Simulation summary

formula  case  functional  remark  electromechanical coupling kt² [%]
AlN (wurtzite), Ca content 33.3% and Ta content 16.7% of cation sites  0 GPa, Al$_{24}$Ca$_{16}$Ta$_{8}$N$_{48}$ quasirandom supercell, single configuration  PBEsol  the same calculation in r2SCAN+rVV10 missed its lab check; functionals disagree widely  25.4
wurtzite GaN doped with 8.33% La on the cation sites  0 GPa, Ga$_{44}$La$_{4}$N$_{48}$ quasirandom supercell, single configuration  PBEsol  not checked against measurements  2.3
wurtzite AlN doped with 33.3% La on the cation sites  0 GPa, Al$_{32}$La$_{16}$N$_{48}$ quasirandom supercell, single configuration  LDA  the same calculation in r2SCAN+rVV10 missed its lab check  4.6
wurtzite Al$_{0.67}$Sc$_{0.33}$N doped with 16.7% Ga on the cation sites  (0001) layer biaxially strained by +2%, one Al$_{24}$Sc$_{16}$Ga$_{8}$N$_{48}$ quasirandom cell, no configurational averaging  LDA  the same calculation in r2SCAN+rVV10 missed its lab check  34.6
GaN (wurtzite), Zn content 16.7% and Hf content 16.7% of cation sites  0 GPa, Ga$_{32}$Zn$_{8}$Hf$_{8}$N$_{48}$ quasirandom supercell, single configuration  LDA  not checked against measurements  8.2
wurtzite GaN with B on 4.17% of the cation sites  (0001) film at 0% biaxial strain, one quasi-random Ga46B2N48 cell  r2SCAN  not checked against measurements  1.2
wurtzite AlN doped with 16.7% Lu on the cation sites  (0001) layer biaxially strained by -1%, one Al$_{40}$Lu$_{8}$N$_{48}$ quasirandom cell, no configurational averaging  LDA  the same calculation in r2SCAN+rVV10 missed its lab check  9.5
AlN (wurtzite), Mg content 25% and Ta content 12.5% of cation sites  (0001) layer biaxially strained by -2%, one Al$_{30}$Mg$_{12}$Ta$_{6}$N$_{48}$ quasirandom cell, no configurational averaging  LDA  the same calculation in r2SCAN+rVV10 missed its lab check  9.6
wurtzite BeO doped with 8.33% Mg on the cation sites  0 GPa, Be$_{44}$Mg$_{4}$O$_{48}$ quasirandom supercell, single configuration  r2SCAN  not checked against measurements  1.5
AlN (wurtzite), Ca content 16.7% and Si content 16.7% of cation sites  (0001) layer biaxially strained by +3%, one Al$_{32}$Ca$_{8}$Si$_{8}$N$_{48}$ quasirandom cell, no configurational averaging  LDA  the same calculation in r2SCAN+rVV10 missed its lab check  14.0
AlN (wurtzite), Y content 16.7% of all cation sites, Y in alternate (0001) layers only  variable-cell relaxation to zero stress, Al$_{40}$Y$_{8}$N$_{48}$ supercell  r2SCAN+rVV10  this method missed its lab check  8.3
wurtzite AlN with Sb on 4.17% of the cation sites  stress-free, one quasi-random Al46Sb2N48 cell  HSE06  the same calculation in r2SCAN+rVV10 missed its lab check  3.5